We ran r2SCAN+rVV10 on an MFM capacitor at V = 0 (film: Pca21 Hf0.5Zr0.5O2 (001), both electrodes: Ni (111)) (8 cation planes thick, ordered alloy, fcc Ni strained to fit the film, abrupt single-domain model, polarization counted from cubic fluorite) (remark: not checked against measurements) and found that its P_⊥ (E = 0, mid-film structure, vs. cubic fluorite) is 60.8 μC/cm², its D-field in the middle of the film is 62.7 μC/cm², its mid-film ε_⊥ (vs. bulk clamped to the film's in-plane lattice) is -0.4 % and its avg. out-of-plane polar cation–anion offset (bulk) is 0.29 Å.
We ran r2SCAN+rVV10 on a shorted capacitor of polar (Pca21) Hf0.5Zr0.5O2 (111) between Ru(0001) electrodes (6 cation planes thick, ordered alloy, hcp Ru strained to fit the film, abrupt single-domain model, polarization counted from cubic fluorite, with V in place of all the outermost cations and 1/2 O added for each outermost cation at its top interface, polarized away from the top interface) (remark: not checked against measurements) and found that its P_⊥ (E = 0, mid-film structure, vs. cubic fluorite) is 30.6 μC/cm², its mid-film ε_⊥ (vs. bulk clamped to the film's in-plane lattice) is 0.1 % and its avg. out-of-plane polar cation–anion offset (bulk) is 0.17 Å.
We ran r2SCAN+rVV10 on a slab of hexagonal wurtzite Ga0.67Sc0.33N(0001) in contact on both sides with the (0001) surface of short-circuited zirconium electrodes (8 cation planes thick, ordered alloy with zigzag chains of the rarer cation, hcp Zr strained to fit the film, single domain) (remark: not checked against measurements; an interface reacted) and found that its zero-field P_z of the mid-film structure (layered hexagonal reference) is 117.9 μC/cm² and its mid-film ε_⊥ (vs. bulk clamped to the film's in-plane lattice) is 0.3 %.
When a shorted parallel-plate capacitor made of (0001)-oriented WZ ZnO and (111)-oriented, vanadium-terminated VN electrodes (8 cation planes thick, rock-salt VN strained to fit the film, single domain) is calculated with r2SCAN+rVV10 (remark: not checked against measurements; an electrode reconstructed; an interface reacted; carriers spilled into the film in r2SCAN+rVV10, so barriers and fields reflect a pinned band edge, not the interface), the zero-field P_z of the mid-film structure (layered hexagonal reference) is 88.7 μC/cm² and the D-field in the middle of the film is 91.8 μC/cm².
When the short-circuited TiN(111)/Pca2_1-Hf0.5Zr0.5O2(001)/TiN(111) heterostructure with each electrode terminated by its Ti plane (8 cation planes thick, ordered alloy, rock-salt TiN strained to fit the film, abrupt single-domain model, polarization counted from cubic fluorite, with Al in place of the metal of the electrode's first plane at its top interface, polarized toward the top interface) is calculated with r2SCAN+rVV10 (remark: not checked against measurements; the film became distorted at an interface), the P_⊥ (E = 0, mid-film structure, vs. cubic fluorite) is 48.7 μC/cm², the D-field in the middle of the film is 46.8 μC/cm², the mid-film ε_⊥ (vs. bulk clamped to the film's in-plane lattice) is 0.1 % and the avg. out-of-plane polar cation–anion offset (bulk) is 0.29 Å.
We ran r2SCAN+rVV10 on a shorted capacitor of tetragonal (P4mm) PbZr0.5Ti0.5O3 (001) between Al(001) electrodes (16 cation planes thick, ending in (Zr,Ti)O2 below and PbO above, ordered alloy, fcc Al strained to fit the film, abrupt single-domain model, polarized toward the top interface) (remark: not checked against measurements; an electrode reconstructed; carriers spilled into the film in r2SCAN+rVV10, so barriers and fields reflect a pinned band edge, not the interface) and found that its out-of-plane polarisation P_⊥ (film-centre structure, zero field) is 91.6 μC/cm² and its D-field in the middle of the film is 93.5 μC/cm².
We ran r2SCAN+rVV10 on a wurtzite ZnO(0001) capacitor with short-circuited Ag(111) electrodes (8 cation planes thick, fcc Ag strained to fit the film, abrupt single-domain model) (remark: not checked against measurements; a band edge is near the Fermi level in r2SCAN+rVV10, so carriers may spill into the film) and found that its zero-field P_z of the mid-film structure (layered hexagonal reference) is 84.2 μC/cm².